1. Ta2NbTe4 [Pm]: optPBE-vdW mean density of states in a window of roughly ±0.4 eV centred on EF 0.445 states/eV per atom
2. tetragonal TiW [P42/mmc]: DFT (LDA) mean density of states in a window of roughly ±0.4 eV centred on EF 1.346 states/eV per atom